Computed values

crystal & symmetry & system & theory & remark & result & experiment \\
\hline
Zn$_{5}$SSe$_{2}$Te$_{2}$ & Cm, #8 & V$_{Zn}$ (q = 0) (next to 1 S and 3 Se), 30-atom cell, from the pure elements & LDA & doubtful: it includes the strain energy of another functional's geometry & defect formation energy 3.02 eV & - \\
KTaO3 & Pm-3m & As substituting for Ta, 12.5% As & r2SCAN & - & onset energy of strong light absorption (abs. coeff. 10/μm) 3.541 eV; reflectance (589 nm) 15.88 %; refractive index at a wavelength of 589 nm 2.325; extinction coefficient k at 589 nm 0.000; refractive index at a wavelength of 193 nm 1.700; extinction coefficient k at 193 nm 1.220 & - \\
Hf$_{2}$Co$_{2}$In & - & film with its surfaces parallel to the (100) planes, about 7 Å thick (on the ordered crystal's own axes) & rev-vdW-DF2 & - & computed energy band gap 0.00 eV & - \\
Mg$_{2}$TaN$_{3}$ (010) & C2/m, #12 & 9.2 Å film & HISS+SOC & - & ionization potential 5.35 eV & - \\
Tl$_{2}$ZrBr$_{6}$ (001) & C2/m, #12 & 12.2 Å film & HSE06 & - & surface formation energy 0.03 J/m² & - \\
Y6NiSn2 & P-62m & - & LDA & - & density of states within about 0.4 eV of the Fermi energy 1.365 states/eV per atom & - \\
La2CrAl3 & P63/mmc & (10-10) surface, 4.9 Å film & PBEsol & - & density of states within about 0.2 eV of the Fermi energy 0.835 states/eV per atom; spin polarization ratio near the Fermi energy 19.07 %; largest atomic spin magnetic moment 3.121 Bohr magnetons & - \\
pilsenite (Bi$_{4}$Te$_{3}$) & R$\bar{3}$m, #166 & (11$\bar{2}$0) facet, 11.2 Å film & LDA & doubtful: it includes the strain energy of another functional's geometry & surface formation energy 0.57 J/m² & - \\
tetragonal perovskite SrHfO$_{3}$ & - & Ru$_{Hf}$, 1 in 6 & r2SCAN & doubtful & computed max. energy gap near E$_{F}$ 1.303 eV & undoped SrHfO3 (cubic perovskite, Pm-3m): band gap 6.1 eV \\
RuFeP$_{2}$ & Pmc2$_{1}$, #26 & - & HSE06 & - & density of states within about 0.4 eV of the Fermi energy 0.189 states/eV per atom; spin polarization ratio near the Fermi energy 15.11 %; largest atomic spin magnetic moment 0.850 Bohr magnetons & - \\
Ba2AgIn2 & C2/m & (010) surface, 7.8 Å film & PBEsol & - & E$_{vac}$ − E$_{F}$ 2.44 eV & - \\
Ti$_{4}$SnPN$_{2}$ & P$\bar{6}$m2, #187 & Zr$_{Ti}$ (site 2 of 2), 1 in 16 & LDA & - & density of states within about 0.4 eV of the Fermi energy 0.520 states/eV per atom & - \\
PtNi$_{2}$Cu$_{3}$ (11$\bar{2}$0) & P3m1, #156 & 7.8 Å film & optPBE-vdW & doubtful: it includes the strain energy of another functional's geometry & surface formation energy 1.84 J/m² & - \\
IrCuO4 & I41md & neutral Cu-on-Ir antisite, 24-atom cell, from the pure elements & HSE06 & doubtful: it includes the strain energy of another functional's geometry & defect formation energy 4.41 eV & - \\
WMoRuIr & Pmmm, #47 & Ru$_{Mo}$ (q = 0), 32-atom cell, from the pure elements & PBEsol & - & defect formation energy 0.06 eV & - \\
Cd$_{3}$S$_{2}$Se (010) & Fdd2, #43 & 12.5 Å film & HSE06 & - & computed energy band gap 2.31 eV & - \\